Calculated properties

According to TM, a two-dimensional (2D) nanosheet of MoNbS3Se (space group Pm) (2 layers) (remark: doubtful) has a vacuum work function of 5.86 eV.

At the LDA level, the (100) facet of PtIr3 (space group I4/mmm) (7.7 Å film) shows a vacuum work function of 5.97 eV.

According to PBEsol, the (10-10) surface of MgAu2AgAl2 (space group P-3m1) (15.5 Å film) has a vacuum work function of 4.64 eV.

At the mBEEF level, the (110) facet of AgRuTi4 (space group P4/mmm) (8.5 Å film) shows a vacuum work function of 4.08 eV.